{"formula": "Hf₄BN₂", "sg": "Cmcm", "case": "(001) face", "xc": "RPBE", "adsorption energy of whole CO in RPBE [eV]": -2.42}